Q: What does HSE06 on r²SCAN geometries give for GaN (P63mc) with Zr on 2.78% of the Ga sites (1.2×10²¹ cm⁻³) (periodic array of neutral dopants, at the undoped r2SCAN lattice, no spin-orbit coupling) (remark: not checked against measurements)?
A: The band center of the lowest Zr d-derived CB state above the valence-band maximum is 5.13 eV, the lower edge of the lowest Zr d band in the conduction band relative to the VBM is 4.93 eV, the top of the lowest Zr d level in the conduction band above the valence band edge is 5.41 eV, the lowest CB Zr d level occupation is 0.0 % and the share on Zr of the lowest Zr d level in the conduction band is 52 %.

Task: estimate the r²SCAN+rVV10 result for the reaction Si-O + HBr → Si-Br + H-O of one molecule with one Si-O bond in methylated silica glass (SiCOH) with three Si atoms per methyl group (simulation cell Si30C10O55H30) (at one 1.63 Å bond picked as typical, with the attacked Si bonded to 3 O and 1 C, and the leaving O to 2 Si at an angle of 144° to the bond, before the molecule comes) (remark: the glass is a bond-switching model).
Answer: Bader charge on Si at the site of attack 3.15 e and net atomic charge of the leaving O from Bader analysis -1.64 e

Task: estimate the r2SCAN result for a C vacancy near the interface of SiO2 on the (1-100) face of 4H-SiC (5.6 Å into the 4H-SiC from interface 1, at a site bonded to 4 Si) (remark: one site in one model; shallow levels aren't counted).
Answer: stable charge q for a Fermi energy at the 4H-SiC conduction-band edge -2 e

Task: estimate the rev-vdW-DF2 result for the reaction Ru(tmm)(CO)3* → Ru(CO)3* + tmm* on Al/Ru-terminated RuAl(110) (tmm: trimethylenemethane) (remark: this method puts whole depositions too far uphill; a pose with a barely broken bond is lower).
Answer: reaction energy with each species adsorbed separately -1.09 eV

Q: What does rev-vdW-DF2 give for an ordered monolayer of C6H6O (R-OH → RO* + H*, R = phenyl, H* on a surface anion) on bare RuO2(110) (2.55 molecules per nm², 1 per cell) (remark: r2SCAN+rVV10's magnetism here may be an artefact; without spin, though the layer may be magnetic)?
A: The mean molecule–substrate bond count is 2 per molecule, the d(O_mol–Ru_surf) is 2.05 Å and the d(C_mol–Ru_surf) is 2.49 Å.

Q: What does r²SCAN+rVV10 give for P substituting for Ni at the coincidence interface of Pnma NiSi(010) with two sheets of graphene (substituting for Ni 1.0 Å from the interface plane, one solute atom per 1.13 nm², matched at 4:21 surface cells, rotated by 12.6°, graphene strained by 2.4% and 1%) (remark: not checked against measurements; an idealized interface, with no sites tried inside the graphene; the solute relaxes over 1 Å off that site)?
A: The energy change on moving the solute from a substitutional site in bulk NiSi to the segregation site is -2.82 eV.

Task: estimate the G0W0 from r²SCAN + r²SCAN relaxation energies result for Bi substituting for Mg in rutile magnesium fluoride (space group P42/mnm, tetragonal) (remark: spin-orbit coupling matters here, and is left out; an unsure finite-size correction; the carriers may be the host's own; a charge may not be stable; the host's gap may be too narrow; not converged with the cell's size; not checked against measurements).
Answer: E(1+/2+) - E_VBM 1.47 eV

Q: What does r2SCAN give for an extra Ge atom in hydrogenated amorphous carbon (a-C:H) with 36% H (charge 0, mean over cells' lowest sites) (remark: the glass is a bond-switching model)?
A: The Bader partial charge of germanium is 0.68 e and the N↑ − N↓ is 0.0 μB.

Task: estimate the LAK on r²SCAN geometries result for an O atom (bonded to 2 In and 1 Ga at 1.78 to 2.18 Å) in amorphous In-Ga-O with In:Ga = 3:1 (defect-free, quenched sample 6) (remark: such values missed their lab check; a learned potential made the glass).
Answer: ¹⁷O C_Q 5.50 MHz

Q: What does B3LYP-D4/C-PCM give for TS2 for cleavage of the Ge–O bond of the GeO2 model cluster Ge(OH)3-OGe(OH)3 by H3PO4 in water (1 further explicit water, etchant at 1 mol/L, associative path; at this point: H transfer)?
A: The germanium–oxygen separation along the bond to the leaving group is 1.796 Å and the imaginary frequency magnitude is 270 cm⁻¹.

Q: What does HSE06 ΔSCF on r²SCAN+rVV10 geometries give for a surface Cu atom (bonded to O, and to C of the adsorbate; 0.7 Å below the adsorbate-free surface's top heavy atom) beside reacted SiMe3Cl (split into C3H9Si (on Cu and O) and Cl (on Cu)) on clean Cu2O(111) (coverage 0.81 per nm²) (remark: its lab check passed, but had no case like this; another termination may be more stable; the surface is metastable, as it has a lower form; includes a rearrangement of the slab; its calibration, in a metal, may not carry over; other products may be lower; less sure for a transition metal in a compound)?
A: The binding energy Eb of the copper 2p3/2 level with respect to the vacuum level of the surface without adsorbates (calibrated to one measured line) is 937.93 eV.

Task: estimate the HSE06 on r²SCAN geometries result for a Zn atom (bonded to 4 O; to 3 O without the defect; 3.16 Å from the defect) at interstitial H (charge +1; as a hydroxyl; nearest metals Zn at 2.4 Å, Zn at 2.5 Å, Zn at 2.6 Å, Zn at 3.2 Å and Zn at 3.2 Å) in amorphous Ga-Zn-O with Ga:Zn = 1:2 (remark: such values missed their lab check; a learned potential made the glass).
Answer: nuclear quadrupole coupling constant C_Q of ⁶⁷Zn 31.8 MHz

Q: What does ωB97M-V//PBE0-D3(BJ) give for the gas-phase reaction [B(SiH3)3]2 → 2 B(SiH3)3 (remark: not checked against measurements)?
A: The reaction Gibbs free energy at 500 K and 1 bar is 121 kJ mol⁻¹ and the reaction Gibbs free energy at 700 K and 1 bar is 81 kJ mol⁻¹.

Task: estimate the PBEsol on HSE06 geometries result for interstitial Ru in alpha-Al2O3 (space group R-3c) (charge +3, spin 1/2, about C1 symmetry, nucleus: Al with 6 O at 1.85 to 1.99 Å, 3.37 Å from the atom with the most spin, the higher in isotropic coupling's size of 2 such) (remark: the sign means little, as η is near 1).
Answer: ²⁷Al CQ 1.27 MHz

Q: What does r²SCAN on r²SCAN+rVV10 geometries give for an N atom (in C5H16NSi, which has no bond to the surface; bonded to H, 2 C and Si; donating an H bond to O) of reacted SiMe3(NMe2) (turned into C5H16NSi (with H from the slab, with no bond to the surface)) on SiO2(10-10) (α-quartz) hydroxylated with 7.6 vicinal silanols per nm² (coverage 0.76 per nm²) (remark: other products may be lower)?
A: The initial-state Bader charge of N (no core hole) is -1.45 e, the Bader charge on core-ionised N, counting the hole's positive charge is -1.30 e and the Bader electrons gained by the adsorbate upon core-hole creation (overestimates the charge transfer) is 0.11.

Task: estimate the LAK on r²SCAN geometries result for an O atom (bonded to 2 In and 2 Ga; to 2 In and 1 Ga without the defect; 3.27 Å from the defect) at interstitial H (charge -1; as H on metal; nearest metals Ga at 1.7 Å, In at 1.9 Å, Ga at 3.0 Å, Ga at 3.3 Å and In at 3.3 Å) in amorphous In-Ga-O with In:Ga = 1:2 (remark: such values missed their lab check; a learned potential made the glass; usually not the lowest form at this charge).
Answer: ¹⁷O C_Q 2.87 MHz

Q: What does LAK on r²SCAN geometries give for an O atom (bonded to 3 In and 1 Zn at 2.08 to 2.24 Å) in amorphous In-Zn-O with In:Zn = 2:1 (defect-free, quenched sample 4) (remark: such values missed their lab check; a learned potential made the glass)?
A: The ¹⁷O C_Q is -3.08 MHz.

Task: estimate the HSE06//r²SCAN+rVV10 result for 4H-SiC(11-20) with 1.9 F per nm² adsorbed onto the initially bare surface (1.07 nm² cell) (remark: r2SCAN+rVV10 missed its lab check on level shifts).
Answer: VBM of the upper half of the slab vs. vacuum -6.26 eV and LUMO energy of the top half of the slab with respect to the vacuum level -4.88 eV

Q: What does r²SCAN+rVV10 give for a single Br atom on a pristine freestanding 1H-MoS2 monolayer (remark: r2SCAN+rVV10 missed the one such barrier measured; bonds of the sheet break open; new bonds form within the sheet; the top may be in a higher spin state)?
A: The transition-state energy ETS for penetration (isolated-atom reference) is 8.09 eV and the energy of the penetration transition state referenced to ½ Br2 is 9.25 eV.

Q: What does HSE06 give for F on O's site next to Nb on Zr's site in monoclinic ZrO2 (space group P21/c) (charge 0, spin 1, on the O site with 3 Zr at a mean 2.09 Å, about C1 symmetry, nucleus: O with 3 Zr at 2.13 to 2.25 Å and 1 Nb at 2.20 Å, 2.2 Å from the atom with the most spin)?
A: The ¹⁷O Fermi contact term is 0.38 MHz, the electron–nuclear dipolar coupling constant T for ¹⁷O (A∥ = A_iso + 2T) is -2.34 MHz, the CQ(¹⁷O) is -0.77 MHz, the EFG asymmetry parameter η is 0.57, the net unpaired spin inside the atomic Voronoi polyhedron is 0.061 electrons and the p contribution to the site's PAW-sphere spin magnetisation is 0.013 electrons.

Task: estimate the PBEsol on r²SCAN geometries result for Ag diffusion by exchange with a vacancy in Nb4N3 (space group I4/mmm, tetragonal) (on Nb's site, paired with a vacancy of Nb) (remark: not checked against measurements; activation energies built on it missed their lab check).
Answer: Em in the (001) plane 3.51 eV, upper-bound activation energy for migration in three dimensions 4.35 eV and highest saddle-point energy for solute jumps, relative to the most stable solute–vacancy pair 1.84 eV

Q: What does r2SCAN give for Ti at the Σ13 (510)[001] symmetric tilt grain boundary in fcc Al (substituting on the most compressed Al site, one solute atom per 1.22 nm²) (remark: this method missed its lab check; may depend on the cell's size)?
A: The segregation energy from substitutional solution in bulk aluminum (negative when the solute is bound) is 0.47 eV.

Q: What does r²SCAN+rVV10 give for wurtzite-structure AlN containing 8.33 at.% calcium and 8.33 at.% hafnium relative to total cations ((0001) film at 0% biaxial strain, one quasi-random Al40Ca4Hf4N48 cell, uniform polarization reversal through the layered hexagonal structure)?
A: The V/N_cation at the transition state is 20.17 Å^3, the transition-state c/a ratio is 1.418 and the calculated band gap (at the transition state) is 2.20 eV.

Q: What does ωB97M-V/SMD//B3LYP-D4 give for the intermediate in the aqueous cleavage of the Si-C bond of Si(OH)-CH2 at a corner of the cage Si4(CH2)6, whose other corners bear H (a cluster model of SiC) by water (3 further explicit waters, in pure water, dissociative path; at this point: with the bond broken and nothing in its place)?
A: The partial charge on the central Si from IAO population analysis is 1.58 e and the IAO atomic charge on the departing C atom is -0.87 e.